Li₂Ge₃I₈ [C2/m] by r²SCAN+rVV10 -> ΔH_f -0.62 eV per atom